We ran r²SCAN+rVV10 on the reaction Br* + H* → HBr(g) (recombinative desorption) at neighbouring atoms of two dimers in one row (Ge-Br and Sn-H) on otherwise clean Ge(001)-2×1 (2.56 nm² cell) and found that its zero-point correction to the reaction energy (to the separated products) is -0.04 eV.
When the reaction I* + H* → HI(g) (recombinative desorption) at two top atoms that face each other across a trough (Ge-I and Ge-H) on otherwise H-covered Si(110) (1.25 nm² cell) is calculated with r²SCAN+rVV10, the zero-point correction to the reaction energy (to the separated products) is -0.09 eV.